{"compound": "GeSiN2O", "space_group": "P2_1", "system": "-1.2% biaxial strain in the (001) plane", "method": "PBEsol", "lattice constant a [Å]": 5.307, "lattice constant b [Å]": 4.929, "lattice constant c [Å]": 5.410, "density [g/cm³]": 3.791, "mean distance to the nearest neighbour [Å]": 1.695, "shortest distance from Ge to its first shell of neighbours [Å]": 1.761}
{"compound": "Sr2FeI6", "space_group": "Fm-3m", "system": "at 4 GPa", "method": "LDA", "lattice constant a [Å]": 10.12, "density [g/cm³]": 6.354, "mean distance to the nearest neighbour [Å]": 2.735, "shortest distance from I to its first shell of neighbours [Å]": 2.494, "longest distance from I to its first shell of neighbours [Å]": 2.494, "change in volume [%]": -8.680}
{"compound": "Fe6PtNi", "space_group": "P4/mmm", "system": "-1.5% biaxial strain in the (110) plane", "method": "PBEsol", "lattice constant a [Å]": 3.920, "lattice constant c [Å]": 6.091, "density [g/cm³]": 10.46, "mean distance to the nearest neighbour [Å]": 2.459, "shortest distance from Ni to its first shell of neighbours [Å]": 2.435, "longest distance from Ni to its first shell of neighbours [Å]": 2.435}
{"compound": "Bi", "space_group": "P4/nmm", "system": "at 2 GPa", "method": "PBEsol", "remark": "doubtful: the cell may not be fully relaxed", "lattice constant a [Å]": 4.477, "lattice constant c [Å]": 3.202, "density [g/cm³]": 10.81, "longest distance from Bi to its first shell of neighbours [Å]": 3.202, "change in volume [%]": -3.519, "experiment": "Bi (rhombohedral, R-3m) at ambient pressure: density = 9.78 g/cm³ (293 K)"}